First-principles data

At the BEEF-vdW level, the monoclinic Ta<sub>3</sub>Zr<sub>2</sub>Ge<sub>4</sub> (0 1 0) surface (space group P2<sub>1</sub>/c, #14) (slab thickness = 6.9 Å) shows an electron work function of 3.90 eV. According to r2SCAN, the tetragonal PtPdCaGe<sub>2</sub> (1 0 0) surface (space group I-4m2, #119) (slab thickness = 6.4 Å) has a surface energy of 1.00 J/m2. At the PBE0@PBE level, a freestanding sheet of SnW<sub>2</sub>S<sub>4</sub>Se<sub>2</sub> shows a calculated largest gap near E<sub>F</sub> of 1.931 eV and a calculated energy of the lowest unoccupied state relative to the highest occupied state of 1.931 eV. According to optPBE-vdW, a substitutional vanadium impurity at the Ti site in cubic Ir<sub>7</sub>Ti<sub>4</sub>Si<sub>6</sub> (space group Im-3m, #229) (site fraction 1/8) has a N(E) within ~0.4 eV of E<sub>F</sub> of 0.593 states/eV per atom, a spin polarization P close to the Fermi level of 10.70 %, a net spin magnetization integrated over the cell of 1.853 Bohr magnetons and a largest local spin magnetic moment μ<sub>spin</sub> of 1.711 Bohr magnetons.